First-principles data

With DD-PBE0, we obtain for CaWO4 in I41/a a calculated smallest direct gap of 6.715 eV.

With WC, we obtain for CsScS2 in R-3m a calculated smallest direct gap of 2.290 eV.

Calculations on BaInGeH in P3m1 (constrained to the SrInGeH lattice) with LAK yield a calculated smallest direct gap of 1.041 eV.

With HSE, we obtain for CdInAlO4 in Imma (constrained to the MgInAlO4 lattice) a calculated smallest direct gap of 3.452 eV.

Calculations on PbCd4Se5 in Imm2 (under +3.6% shear between [100] and [010]) with HSE yield a calculated smallest direct gap of 2.158 eV, an energy relative to the unstrained cell of 0.907 meV/atom and a shear stress of 0.261 GPa.

Calculations on Sc2InGaN4 in Cmmm with GGA-PBEsol yield a calculated smallest direct gap of 0.716 eV.

Calculations on HfSn2S2Se4 in P3m1 with rVV10 yield a calculated smallest direct gap of 0.676 eV.

With RS-DDH, we obtain for CsCu3Se2 in P-3m1 a calculated smallest direct gap of 2.934 eV.

With HSE, we obtain for ZnInPS in R3m a calculated smallest direct gap of 1.701 eV.

With r2SCAN-L, we obtain for Ba2ZrGeO6 in Fm-3m a calculated smallest direct gap of 4.164 eV.

Calculations on In2Ga2P3As in R3m with HSE yield a calculated smallest direct gap of 1.039 eV.

Calculations on In2TeSSe in Cc with HSE yield a calculated smallest direct gap of 2.308 eV.

With GW (G0W0 from HSE06), we obtain for ZnPbF6 in R-3 a calculated smallest direct gap of 4.215 eV.

With GW (G0W0 from r2SCAN), we obtain for hexagonal diamond Si in P63/mmc (+3% biaxial strain in the (10-10) plane) a calculated smallest direct gap of 1.629 eV. Experimentally, unstrained Si (Fd-3m) has a smallest direct gap of 3.4 eV (300 K).

With GAM, we obtain for ZnCN2 (zinc cyanamide) in I-42d a calculated smallest direct gap of 3.987 eV.

Calculations on CaCd2Al2Se6 in P1 with DD-r2SCANH yield a calculated smallest direct gap of 3.320 eV.